Computed values

With r²SCAN, we obtain for Ag<sub>15</sub>Pd<sub>2</sub>Ir<sub>15</sub>S<sub>32</sub> (#10) an incompressibility of 107 GPa.
With r²SCAN, we obtain for Er<sub>3</sub>Zn<sub>6</sub>Si<sub>2</sub> (#166) an incompressibility of 89 GPa.
Calculations on Ta<sub>3</sub>Ru<sub>8</sub>Al<sub>3</sub>Sn<sub>2</sub> (#221) with r²SCAN yield an incompressibility of 247 GPa.
Calculations on LiBa2Sr2AgSc2HfO8Te2 (I-4m2) with r²SCAN yield an incompressibility of 91 GPa.
With r²SCAN, we obtain for Ni<sub>3</sub>Ga<sub>2</sub>Al<sub>2</sub> (#139) an incompressibility of 152 GPa.
With r2SCAN+rVV10, we obtain for HfNi12In2Ga13 (I-4m2) an incompressibility of 146 GPa.
With r2SCAN+U, we obtain for Ba4Cu3ReO12 (I4/mmm) an incompressibility of 103 GPa.
Calculations on Mg<sub>2</sub>SbN<sub>3</sub> (#12) with r²SCAN yield an incompressibility of 168 GPa.
Calculations on Ba5BiSc2O7 (P4/mmm) with r²SCAN yield an incompressibility of 74 GPa.
With r²SCAN, we obtain for Cs2Ba4CuZn4Ge4Si25 (I-4) an incompressibility of 71 GPa.
With r²SCAN, we obtain for Cs<sub>2</sub>Na<sub>2</sub>SnSi<sub>11</sub>As<sub>10</sub>P<sub>2</sub> (#6) an incompressibility of 29 GPa.
With r²SCAN, we obtain for MgIr<sub>2</sub>O<sub>6</sub> (#136) an incompressibility of 227 GPa.